Calculated properties

GGA-PBE predicts that the Ti-Cu-Al compound TiCu₂Al (space group P4mm) has a calculated band-gap energy of 0.00 eV. HSE06@PBE gives Zr3HfO8 (space group P-4m2) (+2% biaxial strain in the (001) plane) a calculated band-gap energy of 5.76 eV. WC gives the indium vanadium oxide InVO₄ (space group Cmmm) a calculated band-gap energy of 0.60 eV. PBE+D3(BJ) gives Pt₄S₃Se₃Te₂ (space group Pm) (+1.5% uniaxial strain parallel to [100]) a calculated band-gap energy of 0.00 eV. HSE06@PBE predicts that Cd₄SeTe₃ (space group Pmm2) has a calculated band-gap energy of 1.18 eV. GGA-PBEsol gives the tantalum niobium oxide Ta₃NbO₁₀ (space group Amm2) ((001) biaxial strain, ε = -1.6%) a calculated band-gap energy of 2.83 eV. r2SCAN+rVV10 gives Ca₂YCP (space group P4/mmm) a calculated band-gap energy of 0.00 eV. HSE gives La₂AsF₂Cl (space group P4mm) a calculated band-gap energy of 0.87 eV. HSE predicts that Al2AsSb (space group P-4m2) has a calculated band-gap energy of 1.43 eV. HSE06@PBE gives Ga₃PAsSb (space group Imm2) a calculated band-gap energy of 1.00 eV. PBE0 predicts that Al₂NP (space group P3m1) (at 15 GPa) has a calculated band-gap energy of 1.11 eV. r²SCAN predicts that Zn4InGaO7 (space group P63/mmc) (+2.4% biaxial strain in the (0001) plane, other dimensions held) has a calculated band-gap energy of 1.31 eV. As measured, Zn4InGaO7 (amorphous) has an optical gap of 2.85 eV (298 K, nominal target composition, film Zn content differs, Tauc plot).